| Formula | Case | Theory | Remark | Result |
|---|---|---|---|---|
| clean c-TaN(100) with a distorted structure | surface Ta atom (bonded to 4 N, and to Se of the adsorbate; 0.6 Å below the adsorbate-free surface's top heavy atom) beside reacted H2Se (split into HSe (on Ta) and H (on N)), adsorbed at a surface density of 0.65 × 10¹⁴ per cm² | r2SCAN ΔSCF on r2SCAN+rVV10 geometries | its lab check passed, but had no case like this; the thin slab distorts; the surface is metastable, as it has a lower form; the slab is probably too thin, so it may be 0.4 eV off; its calibration, in a metal, may not carry over; other products may be lower | Ta 4f7/2 binding energy (referenced to the Fermi level, calibrated to one measured line) 23.45 eV |
| bare Ta(110) | surface Ta atom (bonded to 10 Ta, and to 2 Cl and W of the adsorbate; 0.1 Å above the adsorbate-free surface's top heavy atom) beside the adsorbed product of the step WCl4* → WCl3* + Cl* (earlier: WCl5 dissociates at its bond to Cl), coverage 0.81 per nm² | PBEsol ΔSCF on r2SCAN+rVV10 geometries | its lab check passed, but had no case like this; the product may have lower forms | Ta 4f7/2 binding energy (referenced to the Fermi level, calibrated to one measured line) 22.34 eV; ΔBE(Ta 4f7/2) vs. the substrate peak 0.78 eV |